Simulation summary

LaThAs2 in R-3m, spin-orbit: if heavy / the Boltzmann equation for a metal (r2SCAN, scaled by Ziman's formula, with PBEsol's spin-orbit correction) / phonon-limited resistivity at 77 K from the Ziman formula (r2SCAN, including any spin-orbit correction) 3.26 micro-ohm cm
Y2Pt6Ge in C2/m / the Boltzmann equation for a metal (r2SCAN, scaled by Ziman's formula, with PBEsol's spin-orbit correction) / phonon-limited resistivity at 77 K from the Ziman formula (r2SCAN, including any spin-orbit correction) 6.10 micro-ohm cm
Ta$_5$W$_4$B$_2$ (tantalum tungsten boride) in No. 65, spin-orbit: if heavy / the Boltzmann equation for a metal (r2SCAN, scaled by Ziman's formula, with PBEsol's spin-orbit correction) / phonon-limited resistivity at 77 K from the Ziman formula (r2SCAN, including any spin-orbit correction) 1.21 micro-ohm cm